First-principles data

Within GGA-PBEsol, Fe<sub>Si</sub> in TiSi<sub>2</sub> (Fddd) (a < b < c axis setting) is found to have a m<sub>loc</sub>(Fe defect), sign relative to the total moment of the cell of 2.04 μ_B. H<sub>2</sub>S adsorbate on the (010) face of fluorinated β-Ga<sub>2</sub>O<sub>3</sub>, 2.9 terminal F/nm² and 8.7 bridging F/nm² (coverage 0.73 × 10¹⁴ cm⁻², molecular state) was studied in ωB97M-V//r2SCAN+rVV10 (remark: not checked against measurements; the surface is metastable, as it has a lower form), where its adsorption energy E<sub>ads</sub> (negative = exothermic) equals -1.12 eV. the lithium–manganese neutral-atom pair in isolation (lowest state found, referenced to the free atoms) was studied in scalar-relativistic PBE0 (remark: not checked against measurements), where its interaction energy at a separation of 0.7 Å equals 65.64 eV, its interaction energy at a separation of 0.8 Å equals 39.98 eV, its interaction energy at a separation of 0.9 Å equals 24.73 eV, its interaction energy at a separation of 1 Å equals 15.91 eV, its interaction energy at a separation of 1.1 Å equals 10.90 eV and its interaction energy at a separation of 1.2 Å equals 8.055 eV. Within B2GP-PLYP-D3(BJ)//ωB97X-D3(BJ), Cl⁻ production by DEA to gas-phase ZrCl(NH<sub>2</sub>)<sub>2</sub> with Zr(NH<sub>2</sub>)<sub>2</sub> as the neutral fragment (remark: not checked against measurements; a ground state's spin is unsure) is found to have a 0 K thermochemical threshold energy of 2.04 eV.